Calculated properties

At the r²SCAN level, vacancy-mediated lithium diffusion in IrSi (iridium silicide) (Pnma) (Si sublattice, paired with V_Si, lattice parameters b < a < c) (remark: not checked against measurements; activation energies built on it missed their lab check) shows an Em along [010] of 0.83 eV, an upper bound on the 3D migration barrier of 1.64 eV and a peak energy of the highest impurity–vacancy exchange step, measured from the most strongly bound impurity–vacancy pair of 0.17 eV. At the r²SCAN+rVV10 level, the etch step (*Ge)(*Si)GeF2 + F2(g) → (*Ge)GeF3 + *SiF (F2 breaking the Ge-Si back bond; once the site has reacted with 1 F2) on dimerized Si₀.₅Ge₀.₅(100)-(2×1) with all dimer atoms singly capped by fluorine (at the Ge initially bonded to F at 1.72 and 1.78 Å, Si at 2.40 Å and Ge at 2.43 Å, breaking its 2.40 Å bond, 1.22 nm² cell) (remark: not checked against measurements; a ligand bridges two atoms, which the equation doesn't show; one random arrangement of the alloy; other bonds change too) shows a reaction energy from separated reactants to product of -5.86 eV. At the rev-vdW-DF2 level, outward diffusion of C at the TiN(100) surface (absorbed C (up to 2.15 Å deep) to adsorbed, each in its lowest-energy site, 1.4 atoms/nm²) (remark: not checked against measurements; a host atom moved far off its site) shows an overall energy barrier without zero-point correction of 0.99 eV, a zero-point energy (ZPE) contribution to the activation barrier of -0.03 eV and a rate prefactor ν at 300 °C of 1e+13 s⁻¹. At the r²SCAN level, HfO₂:(Y,Nb) in the polar Pca2₁ phase, on 6.25% and 6.25% of cation sites respectively (Hf₂₈Y₂Nb₂O₆₄ SQS supercell, one configuration, matched to the polar phase's (001) plane at -2% biaxial strain, own lowest-energy orientation) (remark: not checked against measurements) shows an energy relative to the polar orthorhombic Pca2_1 film of -21.5 meV per formula unit. According to HSE06 ΔSCF, an Al atom (bonded to 3 N at 1.80 to 1.82 Å; 2.4 Å from the defect's centre; 3.3 Å into the Al0.25Ga0.75N from the interface at the Ga face (0001) of Al0.25Ga0.75N) at an N vacancy (charge +3; 4.0 Å into the Al0.25Ga0.75N from the interface at the Ga face (0001) of Al0.25Ga0.75N) in a stack of Al₀.₂₅Ga₀.₇₅N(0001) with an overlayer of Al₂O₃ (remark: atoms' shifts narrowly missed their lab check; one small model of the interface; the glass has partly ordered; the frozen core made Al's shifts 12% off in test molecules) has a ΔBE (Al 2p, same atom, with defect minus without) of 1.90 eV. At the LDA on r²SCAN+rVV10 geometries level, a freestanding ZrO₂ membrane with (001) faces and 6 cation layers, derived from the monoclinic P21/c polymorph (1 Y (on Zr) + 1 H (interstitial) per 54 Å² 2×1 cell, clean faces, dopants in the first cation layer) (remark: the same calculation in r2SCAN+rVV10 missed its lab check) shows an energy change on moving Y from the middle of the film to this layer (negative if favorable) of -1.258 eV per Y. At the rev-vdW-DF2//r²SCAN+rVV10 level, the etch step *CoCl + *Cl → CoCl2(g) (the Co is an adatom, and takes Cl from the terrace) on Co(0001) at a terrace loading of 4.8 Cl/nm² (periodic surface cell, 0.84 nm² in area) (remark: not checked against measurements; the open-shell product is less sure) shows a ΔE_rxn (to separated products) of 2.99 eV, an energy change on desorption of the gaseous product of 3.13 eV and an energy cost of releasing the gaseous product from its lowest adsorbed form found of 3.23 eV. At the r²SCAN level, an H atom (of a hydroxyl; nearest O at 0.993 and 1.79 Å; its O has In at 2.12 Å (which has 5 O), In at 2.21 Å (6 O)) at interstitial H (charge +1; as a hydroxyl; nearest metals In at 2.6 Å, In at 2.7 Å, In at 2.8 Å, In at 2.9 Å and In at 3.1 Å) in amorphous indium-zinc oxide (5:1 In:Zn) (remark: such values missed their lab check, which had only other elements; a learned potential made the glass) shows a ²H NMR quadrupolar coupling parameter C_Q of 0.214 MHz and a quadrupole asymmetry parameter η of 0.07. According to r²SCAN with HSE06 band edges, the Kᵢ defect in Si₂CN₄ (Aea2) (remark: a lower state may be missing; the carriers may be the host's own; a further charge may be stable) has a sole stable charge state of 1 e. At the PBE0-D3(BJ)/SMD//B3LYP-D4 with no outer waters level, the aqueous conversion of [Ce(H3SiO4)(OH)(H2O)6]²⁺ (square antiprismatic, singlet, ligand bound by 1 O, protonated at O ×3) to [Ce(H3SiO4)(OH)(H2O)5]²⁺ (capped trigonal prismatic, singlet, ligand bound by 1 O, protonated at O ×3) (balanced by liquid water; ligand, in any protonation state: silicate) (remark: not checked against measurements) shows a change in standard Gibbs free energy at 25 °C of -1.1 kJ mol⁻¹. At the r²SCAN level, an O atom (bonded to 2 In and 1 Ga; to 3 In and 1 Ga without the defect; 3.82 Å from the defect) at interstitial H (charge -1; as H on metal; nearest metals Ga at 1.8 Å, In at 2.0 Å, In at 2.7 Å, Ga at 3.2 Å and In at 3.4 Å) in amorphous indium-gallium oxide (1:2 In:Ga) (remark: such values missed their lab check; a learned potential made the glass; usually not the lowest form at this charge) shows a ¹⁷O quadrupolar coupling constant C_Q of 3.93 MHz and a quadrupole asymmetry parameter η of 0.48. At the RPBE ΔSCF on r²SCAN+rVV10 geometries level, an O atom (in OH; bonded to H, and to 3 W of the surface) of the adsorbed product of the step H2O → OH* + H* (H2O dissociates at a bond to H) on W(110), with half a layer of O in threefold hollows (2×1) (coverage 0.88 per nm²) (remark: its lab check passed, but had no case like this; the product may have lower forms) shows an EB(O 1s) (EF = 0, calibrated to one experimental line) of 532.43 eV.